* wurtzite ZnO (space group P63mc), K on Zn's site, charge 0, spin 1/2, about Cs symmetry: r2SCAN on HSE06 geometries sum of K atomic spin populations 0.01 electrons, sum of O atomic spin populations 0.88 electrons, sum of Zn atomic spin populations 0.11 electrons
* HCOOH* → CHOH* + O* on Ir(111) precovered with 2.9 PF3/nm², slab area 1.03 × 10⁻¹⁴ cm² per cell: harmonic transition-state theory on rev-vdW-DF2 (remark: this method missed its lab check on clean surfaces' barriers; any barrier to entering the layer is left out) log10 of the unblocked reaction probability per gas-surface encounter at 300 °C (no blocking by the layer) -6.8
* AlN(10-10), with one OH on each top Al and one H on each top N, Cl atom (bonded to Al; accepting an H bond from O; one of 3 alike) of intact adsorbed AlCl3, coverage 1.08 per nm²: HSE06 ΔSCF on r2SCAN+rVV10 geometries (remark: not checked against measurements; the surface is metastable, as it has a lower form; a bond of the surface opens) Cl 2p3/2 binding energy shift relative to Cl bonded to Al in gas-phase AlCl3 -2.86 eV
* initially clean InP(110) after adsorption of 4.1 O atoms per nm², reaction O(g) → O(surface), periodic surface cell, 1.47 nm² in area: HSE06//r2SCAN+rVV10 (remark: r2SCAN+rVV10 missed its lab check on metals; a rebuilt layer, which a real surface needn't reach) average reaction energy from zero to this coverage -5.61 eV